Computed values

Crystal, Symmetry, System, Theory, Result
marcasite-type nickel diantimonide, -, -1.6% biaxial strain in the (010) plane, PET-MAD-S 1.6 (machine-learned potential), min. optical phonon freq. at Γ (imag. as negative) 87.70 cm-1
ZnGa2GeO6, I4/m, -, MACE-MPA-0 (machine-learned potential), min. optical phonon freq. at Γ (imag. as negative) -325.1 cm-1
PbSnO₂, "P4mm, No. 99", -1% uniaxial strain along [001], PBE+D3, min. optical phonon freq. at Γ (imag. as negative) 95.13 cm-1
RuCuAl, F-43m, +1.5% biaxial strain in the (111) plane, PBE, min. optical phonon freq. at Γ (imag. as negative) 204.9 cm-1
WSeTe, -, "2D sheet, +2.25% uniaxial strain along a shortest lattice vector, other dimensions held", PBEsol, min. optical phonon freq. at Γ (imag. as negative) 138.7 cm-1
Al₃BSb₂As₂, "Pmm2, No. 25", -, PBE, min. optical phonon freq. at Γ (imag. as negative) 45.34 cm-1
Sr₃ZrTi₂O₉, "P4/mmm, No. 123", -, SevenNet-0 (machine-learned potential), min. optical phonon freq. at Γ (imag. as negative) -220.5 cm-1
ordered Ta₀.₅Nb₀.₅Ru, "I4/mmm, No. 139", -, PBE, min. optical phonon freq. at Γ (imag. as negative) 105.8 cm-1
CsY₂CAs, "P4mm, No. 99", -, PET-MAD-S 1.6 (machine-learned potential), min. optical phonon freq. at Γ (imag. as negative) 46.85 cm-1
CdZn₅Se₃Te₃, "P3m1, No. 156", -, PBEsol, min. optical phonon freq. at Γ (imag. as negative) 21.11 cm-1
ZrSi₅N₈, "Pm, No. 6", -, PET-MAD-S 1.6 (machine-learned potential), min. optical phonon freq. at Γ (imag. as negative) 74.18 cm-1
Sr₂ScTaO₆, "P4/mmm, No. 123", -, SevenNet-0 (machine-learned potential), min. optical phonon freq. at Γ (imag. as negative) -69.38 cm-1
ordered CdS₀.₂₅Se₀.₅Te₀.₂₅, "P3m1, No. 156", -, PET-OMAD-S (machine-learned potential), min. optical phonon freq. at Γ (imag. as negative) 25.82 cm-1
Cr₂VAs₂I₂, "C2/m, No. 12", -, MACE-MPA-0 (machine-learned potential), min. optical phonon freq. at Γ (imag. as negative) 62.07 cm-1
SrCaPI, "Pmm2, No. 25", at 3 GPa, PBEsol, min. optical phonon freq. at Γ (imag. as negative) -42.79 cm-1
PtNiCu6, P4/mmm, -, PBEsol, min. optical phonon freq. at Γ (imag. as negative) 108.0 cm-1
KMgBi, "P4/nmm, No. 129", -, PBE+D3, min. optical phonon freq. at Γ (imag. as negative) 52.76 cm-1
cubic SrSnO3, Pm-3m, -, PBE, min. optical phonon freq. at Γ (imag. as negative) 56.55 cm-1
InSc2BN4, Cm, "+1.5% biaxial strain in the (010) plane, other dimensions held", PBEsol, min. optical phonon freq. at Γ (imag. as negative) -431.8 cm-1
zinc-blende gallium(III) phosphide, "F4̄3m, No. 216", -3% biaxial strain in the (001) plane, GFN1-xTB (tight binding), min. optical phonon freq. at Γ (imag. as negative) 316.6 cm-1
Ba₂O₃, "I4₁md, No. 109", -, MACE-MPA-0 (machine-learned potential), min. optical phonon freq. at Γ (imag. as negative) 25.98 cm-1
ordered Mg₀.₅Cd₀.₂₅Zn₀.₂₅S, "Pm, No. 6", -, PBEsol, min. optical phonon freq. at Γ (imag. as negative) 52.42 cm-1
CaPbTi₂O₆, "P4mm, No. 99", -, PBE, min. optical phonon freq. at Γ (imag. as negative) 90.12 cm-1; mean electronic dielectric constant ε_∞ 5.512; directionally averaged long-wavelength refractive index 2.348; birefringence Δn (n_e − n_o) -0.127
TiMoCo₂, "Fm3̄m, No. 225", -, PBE, min. optical phonon freq. at Γ (imag. as negative) 187.4 cm-1